Simulation summary

crystal & symmetry & system & theory & remark & result \\
\hline
m-zirconium oxide & - & pair made of carbon on the oxygen site and yttrium on the zirconium site, in its lowest form at each charge & DFT (r2SCAN) & not checked against measurements & ΔV$_{rel}$ (q = +2, E$_F$ = E$_V$) 2.4 Å^3; relaxation volume in charge state +2 with the Fermi level at the conduction band minimum 2.7 Å^3 \\
monoclinic HfO2 & P21/c & Mg on Hf's site next to Nb on Hf's site, in its lowest form at each charge & hybrid DFT (HSE06) & not checked against measurements & ΔV$_{rel}$ (q = -1, E$_F$ = E$_V$) -3.7 Å^3; relaxation volume in charge state -1 with the Fermi level at the conduction band minimum -3.7 Å^3; ∂E^f/∂ε$_{biax}$, (001) plane, tensile ε > 0, q = -1, E$_F$ = VBM 44 meV/%; strain coefficient of the formation energy for uniaxial stress along [100], tension positive, charge state q = -1, E$_F$ = VBM -18 meV/% \\
c-indium sesquioxide & - & pair made of fluorine on the oxygen site and zinc on the indium site, in its lowest form at each charge & DD-r2SCAN & not checked against measurements & Ω$_{rel}$ at q = 0 -2.4 Å^3; (dE_f/dε_∥)_min over orientations, (001) biaxial strain, tension positive, q = 0 18 meV/%; biaxial strain coefficient of the defect formation energy ((001) plane, tensile positive), highest value over all orientations, charge state 0 35 meV/%; strain sensitivity of the defect formation energy under [110] uniaxial tensile stress, signed minimum over orientations (q = 0) -3 meV/%; dE_f/dε for uniaxial stress ∥ [110] (ε > 0 in tension, q = 0, max. over orientations) 25 meV/% \\
θ-aluminium oxide & - & pair made of hafnium on the aluminum site and a hydrogen interstitial defect, in its lowest form at each charge & hybrid DFT (HSE06) & not checked against measurements & ΔV$_{rel}$ (q = -1, E$_F$ = E$_V$) 15.6 Å^3; relaxation volume in charge state -1 with the Fermi level at the conduction band minimum 8.3 Å^3 \\
tetragonal Ti$_2$CN & I4$_1$/amd, tetragonal & fluorine trapped by the carbon vacancy, F next to 6 Ti, one N atom moved from its own site to a site of C & DFT (r2SCAN) & rough, from a coarse k-mesh & defect relaxation volume 3.3 Å^3 \\
α-quartz silicon dioxide & - & pair made of boron on the silicon site and tin on the silicon site, in its lowest form at each charge & DD-r2SCAN & not checked against measurements & Ω$_{rel}$ at q = 0 -0.9 Å^3 \\
3C-silicon carbide & F$\bar{4}$3m, cubic & pair made of a carbon-on-silicon antisite and a missing silicon atom, in its lowest form at each charge & DD-r2SCAN & the spin is unsure; not checked against measurements & Ω$_{rel}$ at q = 0 -6.4 Å^3; (dE_f/dε_∥)_min over orientations, (001) biaxial strain, tension positive, q = 0 50 meV/%; biaxial strain coefficient of the defect formation energy ((001) plane, tensile positive), highest value over all orientations, charge state 0 164 meV/%; strain sensitivity of the defect formation energy under [110] uniaxial tensile stress, signed minimum over orientations (q = 0) 4 meV/%; dE_f/dε for uniaxial stress ∥ [110] (ε > 0 in tension, q = 0, max. over orientations) 97 meV/% \\
zinc-blende GaAs & F-43m & As on Ga's site next to Te on As's site, in its lowest form at each charge & DD-r2SCAN & - & ΔV$_{rel}$ (q = +1, E$_F$ = E$_V$) 16.6 Å^3; relaxation volume in charge state +1 with the Fermi level at the conduction band minimum 34.8 Å^3; ∂E^f/∂ε$_{biax}$, (001) plane, tensile ε > 0, q = +1, E$_F$ = VBM -89 meV/%; strain sensitivity of the defect formation energy under [110] uniaxial tensile stress, signed minimum over orientations (q = +1, Fermi level at VBM) -60 meV/%; max. dE_f/dε over orientations (uniaxial stress ∥ [110], tensile ε > 0, q = +1, E$_F$ = E$_{VBM}$) -28 meV/% \\